First-principles data

Compound & Method & B-Cl distance in the transition state (breaking bond) [Å] & Magnitude of the transition state's imaginary frequency (rigid slab) [cm-1] & Net Bader charge on the adsorbate in the transition state [e] & Zero-point correction to the forward barrier [eV] \\
\hline
BHCl$_2$(ads) → BHCl(ads) + Cl(ads) on the Ru(0001) surface & rev-vdW-DF2 & 2.17 & 162 & -0.49 & -0.02 \\
BH$_2$Cl(ads) → BH$_2$(ads) + Cl(ads) on the Mo(111) surface & rev-vdW-DF2 & 2.17 & 159 & -0.92 & -0.02 \\
BHCl(ads) → BH(ads) + Cl(ads) on the Cu(111) surface & rev-vdW-DF2 & 2.33 & 174 & -0.40 & -0.02 \\